Computed values

At the B2GP-PLYP-D3(BJ)//ωB97X-D3(BJ) level, the gas-phase dissociation MnEt(CO)5 → MnEt(CO)4 + CO (remark: not checked against measurements) shows a BDE(0 K) of 1.07 eV.
According to r2SCAN, Sc diffusion by exchange with a vacancy in zirconium(IV) carbide (Fm$\bar{3}$m) (on Zr's site, paired with a vacancy of Zr, rich limits set by the pure elements or spontaneous vacancies, ignoring other compounds) (remark: this method missed its lab check; a lower path may be missing; diffusion in real samples may be far faster) has a Q with thermal equilibrium vacancies (Zr-rich limit) of 11.96 eV and a Q with thermal equilibrium vacancies (C-rich limit) of 10.81 eV.
At the optB88-vdW//rev-vdW-DF2 level, the reaction Rh(acac)3* → Rh(acac)2* + acac* on Rh(211) predosed with 1.1 acac per nm² (1.78 nm² cell, acac: acetylacetonate) (remark: the same calculation in rev-vdW-DF2 missed its lab check on clean surfaces' barriers; DFT didn't follow the whole path; the clean surface's value is doubtful) shows a change in apparent activation energy relative to the clean surface, both measured from the gas phase of 0.32 eV.
At the PBEsol level, monoclinic (P21/c) Hf$_{0.5}$Zr$_{0.5}$O$_{2}$ with Ta on 12.5% of cation sites and N on 6.25% of anion sites (stress-free, one quasi-random Hf14Zr14Ta4O60N4 cell) (remark: not checked against measurements) shows a shortest pseudocubic lattice parameter of 5.096 Å, a b$_{pc}$ (a$_{pc}$ ≤ b$_{pc}$ ≤ c$_{pc}$) of 5.167 Å and a maximum pseudocubic lattice parameter of 5.281 Å.